Computed values

Crystal & Symmetry & System & Functional & Remark & Result \\
\hline
Sr2GeO4 & P21/c & Bi substituting for Sr (8-fold site), 1 in 8 & r²SCAN & - & cell spin magnetic moment 1 μB \\
rock-salt YN & Fm$\bar{3}$m & lead-for-yttrium substitution, 1 in 16 & WC & doubtful & cell spin magnetic moment 0.379 μB; maximum site-projected spin moment 0.062 μB \\
Ta$_2$O$_5$ & Pmmn & aluminum-for-tantalum substitution, 6.25% Al & GGA-PBEsol & doubtful: the moment doesn't fit the electron count, so bands are partly filled on this k-mesh & cell spin magnetic moment 1.703 μB; maximum site-projected spin moment 0.776 μB \\
Cs$_4$Cl$_3$Br & Cmmm & sulfur-for-chlorine substitution (site 2 of 2), 1 in 12 & GGA-PBEsol & - & cell spin magnetic moment 1 μB; maximum site-projected spin moment 0.877 μB \\
TiSi$_4$C$_5$ & Cm & phosphorus-for-carbon substitution (site 3 of 5), 6.67% P & r²SCAN & doubtful & cell spin magnetic moment 0.465 μB; maximum site-projected spin moment 0.077 μB \\
Mo$_4$S$_4$Se$_3$Te & Cm & neutral vacant selenium site (site 1 of 3), 24-atom cell & rVV10 & doubtful & cell spin magnetic moment 0.124 μB; maximum site-projected spin moment 0.042 μB \\
CN & Pnnm & arsenic-for-carbon substitution, 1 in 16 & r²SCAN & - & cell spin magnetic moment 1 μB; maximum site-projected spin moment 0.175 μB \\
Ag$_2$FeSnS$_4$ & Fmm2 & bismuth-for-tin substitution, 1 in 4 & PBEsol+U & doubtful: the moment doesn't fit the electron count, so bands are partly filled on this k-mesh & cell spin magnetic moment 0.770 μB; maximum site-projected spin moment 3.570 μB \\